DFT results

Within PBE, unrelaxed, LiMn₂GeN (#123) is found to have a mean altermagnetic band splitting calculated with PBE of 0.346 eV, a largest altermagnetic band splitting calculated with PBE of 1.51 eV, a PBE transport spin polarisation along the most favourable direction of 49 % and a largest PBE site magnetic moment of 2.56 μB.
Within PBE, unrelaxed, RbMn₂TaS₄ (#8) is found to have a mean altermagnetic band splitting calculated with PBE of 0.232 eV, a largest altermagnetic band splitting calculated with PBE of 0.65 eV and a largest PBE site magnetic moment of 3.21 μB.
Within PBE, unrelaxed, FeNF3 (I41md) is found to have a mean altermagnetic band splitting calculated with PBE of 0.096 eV, a largest altermagnetic band splitting calculated with PBE of 0.54 eV and a largest PBE site magnetic moment of 3.84 μB.
MgMn4Te5 (Cmcm) was studied in PBE, unrelaxed, where its mean altermagnetic band splitting calculated with PBE equals 0.133 eV, its largest altermagnetic band splitting calculated with PBE equals 0.61 eV and its largest PBE site magnetic moment equals 4.16 μB.